Computed values

- fluorinated In2O3(111) surface of the bixbyite phase at a F coverage of 3.4 nm⁻², top In atom (originally bonded to 3 O and 3 F) carrying 1 dmae (the surface has 1 F fewer; dmae = 2-dimethylaminoethoxide), lateral cell area of 1.78 nm²: r2SCAN+rVV10 Bader charge of the In atom 1.99 e, total Bader charge of the ligands -0.52 e, outward displacement of the In atom -0.08 Å, length of the In atom's shortest bond to the surface 2.10 Å, number of the In atom's remaining bonds to the surface 5
- InF3(01-12), top In atom (originally bonded to 6 F) carrying 2 dmae (the surface has 2 F fewer; dmae = 2-dimethylaminoethoxide), 1.17 nm² cell: r2SCAN+rVV10 Bader charge of the In atom 2.17 e, total Bader charge of the ligands -1.00 e, outward displacement of the In atom -0.06 Å, length of the In atom's shortest bond to the surface 2.06 Å, number of the In atom's remaining bonds to the surface 4